Calculated properties

compound & system & functional & remark & isotropic ¹H hyperfine coupling [MHz] & principal ¹H hyperfine value (smallest in size) [MHz] & principal ¹H hyperfine value (middle in size) [MHz] & principal ¹H hyperfine value (largest in size) [MHz] \\
\hline
amorphous InGaZnO4 of low density (4.75 g/cm³) & H atom (neighbours In at 1.85 Å (which has 4 O); nearest O at 2.55 and 2.62 Å) with the most spin in its sphere at interstitial H (charge 0; as H on metal; nearest metals In at 1.8 Å, Ga at 3.0 Å, Ga at 3.6 Å, Zn at 3.6 Å and Zn at 4.3 Å) & LAK on r2SCAN geometries & a learned potential made the glass; the structure isn't a minimum in HSE06; this form is never the stable one in HSE06 & 862 & 861 & 863 & 863 \\